First-principles data

Compound, Symmetry, Case, Method, Result
rhombohedral AsSbI₆, "R3, #146", "freestanding sheet, 1 ML", PBEsol+D3(BJ), electron affinity 3.76 eV
monoclinic ZnSnO₃, "C2/m, #12", "(001) surface, film 5.8 angstroms in thickness", LDA, surface energy 0.90 J m-2